DFT results

According to vdW-DF-cx, a neutral vacant Pt site (VPt) in AlPtMg (space group Pnma, No. 62) (calculated in a cell of 24 atoms) has a density of states within about 0.4 eV of the Fermi energy of 0.346 states/eV per atom. At the GGA-PBEsol level, a neutral vacant Sb site (VSb) (next to 10 Ti) in AuTi<sub>10</sub>Sb<sub>5</sub> (space group C2, No. 5) (calculated in a cell of 32 atoms) shows a density of states within about 0.4 eV of the Fermi energy of 1.072 states/eV per atom. At the r2SCAN meta-GGA level, V<sub>3</sub>AsN (space group Cmcm, No. 63) shows a density of states within about 0.4 eV of the Fermi energy of 0.835 states/eV per atom. According to GGA-PBEsol, O on the N site (ON) (next to 2 Hf, 2 Ta and 2 Zr) in Ta<sub>2</sub>Zr<sub>3</sub>HfN<sub>6</sub> (space group Cm, No. 8) (1 out of 18) has a density of states within about 0.4 eV of the Fermi energy of 0.343 states/eV per atom. According to GGA-PBEsol, In on the Al site (InAl) in AlMnSi (space group P4/nmm, No. 129) (1 out of 8) has a density of states within about 0.4 eV of the Fermi energy of 0.554 states/eV per atom, a spin polarisation of the electronic states near the Fermi level of -38.82 %, a net spin magnetisation per cell of 11.99 Bohr magnetons and a maximum site-projected spin moment of 1.715 Bohr magnetons. At the BEEF-vdW level, W<sub>2</sub>Ta<sub>2</sub>S<sub>7</sub>Te (space group P1, No. 1) shows a density of states within about 0.4 eV of the Fermi energy of 0.459 states/eV per atom. At the r2SCAN meta-GGA level, Bi substituting for Sr in Sr3FeN3 (space group P63/m) (1 in 12) shows a density of states within about 0.4 eV of the Fermi energy of 0.115 states/eV per atom, a spin polarisation of the electronic states near the Fermi level of -22.69 %, a net spin magnetisation per cell of 0.996 Bohr magnetons and a maximum site-projected spin moment of 1.721 Bohr magnetons. According to HISS, Ag on the Mo site (AgMo) in MoP<sub>2</sub> (space group Cmc2<sub>1</sub>, No. 36) (dopant: Ag, 8.33%) has a density of states within about 0.4 eV of the Fermi energy of 0.100 states/eV per atom.